With GGA-PBEsol, we obtain for C substituting for N (next to 1 Hf and 5 Ti) in HfTi3N4 in I4/mmm (1 in 16) a density of states within about 0.4 eV of the Fermi energy of 0.399 states/eV per atom.
Calculations on the (100) surface plane of PdWNb6 in I4/mmm (thickness t = 6.9 Å) with HSE12 (remark: doubtful: it includes the strain energy of another functional's geometry) yield a surface formation energy of 2.6 J m-2.
Calculations on the (10-11) surface of Co2PdNi2 in R-3m (6.6 Å film) with EAM (force field) yield a surface formation energy of 1.9 J m-2.
With sX-LDA, we obtain for the (001) surface of RbAuBr4 in P21/c (4.4 Å film) a calculated smallest direct gap of 2.017 eV.
Calculations on vanadium incorporated on the Hf sublattice in Zr2HfS4Se2 in P3m1 (on 1 of 4 sublattice sites) with rVV10 yield a ΔE_sub of 2.5 eV.
With HSE06 hybrid DFT, we obtain for a neutral missing Ba atom (V_Ba) in NbBiBa2O6 in R-3 (cell size N_atoms = 30) (remark: doubtful: the result may have an error that comes from the set-up or the analysis) an average outward relaxation of the first-neighbor shell around the defect of 0.218 Å.
With GGA-PBEsol, we obtain for Fe incorporated on the Al sublattice (Fe_Al) (site 2 of 5) in titanium trialuminide (TiAl3) in I4/mmm (8.33% Fe substitution) a density of states within about 0.4 eV of the Fermi energy of 0.527 states/eV per atom, a spin polarization P close to the Fermi level of -9.34 %, a total spin magnetic moment of the cell of 1.665 Bohr magnetons and a highest spin moment of any atom of 1.897 Bohr magnetons.
Calculations on the (010) surface plane of HgCd3MgTe5 in Cm (thickness t = 6.9 Å) with rMS-RPBEl (remark: doubtful: it includes the strain energy of another functional's geometry) yield a surface formation energy of 0.2 J m-2.
As measured, TiO2 (anatase, I41/amd) has an electron affinity of 3.9 eV. Calculations on the (110) surface of anatase TiO2 in I41/amd (4.0 Å film) with WC yield an EA of 4.2 eV.
Calculations on a neutral missing Pt atom (V_Pt) in Ni2PtSi3 in R3m (cell size N_atoms = 24) with r2SCAN meta-GGA yield a density of states within about 0.4 eV of the Fermi energy of 0.385 states/eV per atom.
Calculations on Fe incorporated on the Ti sublattice (Fe_Ti) in TiZrTe4 in P2/m (on 1 of 4 sublattice sites) with HSE06 hybrid DFT yield a density of states within about 0.4 eV of the Fermi energy of 0.202 states/eV per atom, a spin polarization P close to the Fermi level of 14.67 %, a total spin magnetic moment of the cell of 4.917 Bohr magnetons and a highest spin moment of any atom of 3.791 Bohr magnetons.
Calculations on BiSc3Te2 in Immm with r2SCAN+SOC yield a density of states within about 0.2 eV of the Fermi energy of 0.645 states/eV per atom.